With r2SCAN+rVV10, we obtain for the reaction Co(NMe3)2* + 2 Cl* → Co vacancy + CoCl2(NMe3)2(g) at a top Co atom (originally bonded to 5 Cl) on (10-14) facet of CoCl₂ (surface area of 1.49 nm² per cell) (remark: not checked against measurements) an E_des(etch product) of 1.62 eV.
Calculations on the reaction Hf(NMe2)2* + 2 F* → Hf vacancy + HfF2(NMe2)2(g) at a top Hf atom (originally bonded to already come out onto the surface, 6.3 Å from its site, and has 6 F) on fluorinated monoclinic HfO₂(-111) surface at a F coverage of 18.3 nm⁻² (with surface reconstruction, 1.31 nm² surface cell) with r2SCAN+rVV10 (remark: not checked against measurements; the surface has many rebuilt forms, and lower ones may exist; the surface is metastable, as it has a lower form) yield an E_des(etch product) of 3.03 eV.
Calculations on the reaction AlCl3(py)2* + 3 H* (on O) → Al vacancy holding 3 H + AlCl3(py)2(g) (py = pyridine) at a top Al atom (originally bonded to 3 O) on uncovered amorphous Al₂O₃ surface (surface area of 1.11 nm² per cell) with rev-vdW-DF2//r2SCAN+rVV10 (remark: not checked against measurements; a state may be metastable; crowded by its periodic images; one patch of a glass that a learned potential made) yield an E_des(etch product) of 2.17 eV.
Calculations on the reaction In* + 3 F* → In vacancy + InF3(g) at a top In atom (originally bonded to 6 F) on InF3(01-12) (1.17 nm² cell) with RPBE//r2SCAN+rVV10 (remark: not checked against measurements) yield an E_des(etch product) of 3.33 eV.
Calculations on the reaction MgH2* → Mg vacancy + MgH2(g) at a top Mg atom (originally bonded to 5 Cl) on (10-14) facet of MgCl₂ (surface area of 1.56 nm² per cell) with rev-vdW-DF2//r2SCAN+rVV10 (remark: not checked against measurements) yield an E_des(etch product) of 2.44 eV.
Calculations on the reaction Ag(PMe3)2* + Cl* → Ag vacancy + AgCl(PMe3)2(g) at a top Ag atom (originally bonded to 4 Cl) on AgCl(100) (1.81 nm² cell) with r2SCAN+rVV10 (remark: not checked against measurements; a state is an ion pair, not a neutral adsorbed molecule; a state may be metastable; the whole slab distorted, so it may not be the real surface) yield an E_des(etch product) of 2.50 eV.
Calculations on the reaction Hf(PEt3)2* + 4 Cl* → Hf vacancy + HfCl4(PEt3)2(g) at a top Hf atom (originally bonded to 4 O and 3 Cl) on HfO₂(-111) (monoclinic, chlorinated surface, 9.2 Cl/nm²) (surface area of 1.31 nm² per cell) with ωB97M-V//r2SCAN+rVV10 (remark: not checked against measurements; crowded by its periodic images; includes the strain of a crowded layer; may include a rearrangement of the surface) yield an E_des(etch product) of 2.37 eV.
With HSE06-D3(BJ)//r2SCAN+rVV10, we obtain for the reaction AlH2* + F* → AlH2F(g) at the added Al atom (originally bonded to 5 F) on (01-12) face of α-AlF₃ after addition of one AlF₃ formula unit (surface area of 1.92 nm² per cell) (remark: not checked against measurements; a state may be metastable) an E_des(etch product) of 2.68 eV.
With HSE06-D3(BJ)//r2SCAN+rVV10, we obtain for the reaction Sc(CO)2* + 3 F* → Sc vacancy + ScF3(CO)2(g) at a top Sc atom (originally bonded to 5 F) on fivefold-coordinated site on ScF₃(100) (surface area of 1.62 nm² per cell) (remark: not checked against measurements; a state may be metastable; the vacancy's form may be peculiar to r2SCAN+rVV10) an E_des(etch product) of 4.80 eV.
Calculations on the reaction Zn(N2H4)2* + 2 Cl* → Zn vacancy + ZnCl2(N2H4)2(g) at a top Zn atom (originally bonded to 4 Cl) on δ-ZnCl2(100) (1.82 nm² cell) with ωB97M-V//r2SCAN+rVV10 (remark: not checked against measurements) yield an E_des(etch product) of 2.75 eV.
Calculations on the reaction Zn(dmae)2* + 2 H* (on O) → Zn vacancy holding 2 H + Zn(dmae)2(g) (dmae = 2-dimethylaminoethoxide) at a top Zn atom (originally bonded to 3 O) on wurtzite-type ZnO(10-10), clean surface (surface area of 1.34 nm² per cell) with ωB97M-V//r2SCAN+rVV10 (remark: not checked against measurements; crowded by its periodic images) yield an E_des(etch product) of 4.83 eV.
Calculations on the reaction ZrCl* + 3 F* → Zr vacancy + ZrF3Cl(g) at a top Zr atom (originally bonded to 6 F) on β-phase ZrF₄(-111) (surface area of 1.80 nm² per cell) with rev-vdW-DF2//r2SCAN+rVV10 (remark: not checked against measurements) yield an E_des(etch product) of 1.96 eV.